First-principles data

According to DD-RSH-CAM, Pd incorporated on the Ta sublattice (PdTa) in orthorhombic Ta₃N₅ (4c site, 6-fold coordinated by nitrogen, average site–N distance 2.08 Å) has a closest palladium–nitrogen distance, charge state +3 of 2.02 Å, a Pd off-site displacement, q = +3 of 0.95 Å, a closest palladium–nitrogen distance, charge state -2 of 1.98 Å, a Pd off-site displacement, q = -2 of 0.15 Å, a closest palladium–nitrogen distance, charge state -3 of 1.95 Å and a Pd off-site displacement, q = -3 of 0.24 Å.